According to transition-state theory on RPBE with r²SCAN+rVV10's prefactor, a single Cu adatom at a square-microfacet (A-type) step on the Ag(111) surface (remark: the same calculation in r2SCAN+rVV10 missed its lab check on barriers) has a hopping rate per path along the step edge, at its foot, at 25 °C of 1.2e+07 s⁻¹, a hopping rate per path along the step edge, at its foot, at 100 °C of 1.5e+08 s⁻¹, a hopping rate per path along the step edge, at its foot, at 250 °C of 2.8e+09 s⁻¹ and a hopping rate per path along the step edge, at its foot, at 400 °C of 1.4e+10 s⁻¹.
At the transition-state theory on r²SCAN+rVV10 with PBEsol's prefactor level, a single Nb adatom at a close-packed step of Rh(100) (remark: this method missed its lab check on barriers; the program warned about an electronic state; the slab's magnetism may be an artefact) shows a hopping rate per path along the step edge, at its foot, at 25 °C of 0.026 s⁻¹, a hopping rate per path along the step edge, at its foot, at 100 °C of 19 s⁻¹, a hopping rate per path along the step edge, at its foot, at 250 °C of 36000 s⁻¹ and a hopping rate per path along the step edge, at its foot, at 400 °C of 2.3e+06 s⁻¹.
At the transition-state theory on r²SCAN+rVV10 with PBEsol's prefactor level, an adsorbed Al monomer at a type-B step (triangular microfacet) on Pt(111) (remark: this method missed its lab check on barriers; the slab's magnetism may be an artefact) shows a hopping rate per path along the step edge, at its foot, at 25 °C of 2.6e+08 s⁻¹, a hopping rate per path along the step edge, at its foot, at 100 °C of 1.7e+09 s⁻¹, a hopping rate per path along the step edge, at its foot, at 250 °C of 1.5e+10 s⁻¹ and a hopping rate per path along the step edge, at its foot, at 400 °C of 4.9e+10 s⁻¹.
At the transition-state theory on RPBE level, a single Hf adatom at a close-packed step of fcc Co(100) (remark: the same calculation in r2SCAN+rVV10 missed its lab check on barriers; the adatom is metastable, as it's lower once it enters or rearranges the surface) shows a hopping rate per path along the step edge, at its foot, at 25 °C of 4.8e+08 s⁻¹, a hopping rate per path along the step edge, at its foot, at 100 °C of 2.3e+09 s⁻¹, a hopping rate per path along the step edge, at its foot, at 250 °C of 1.4e+10 s⁻¹ and a hopping rate per path along the step edge, at its foot, at 400 °C of 3.8e+10 s⁻¹.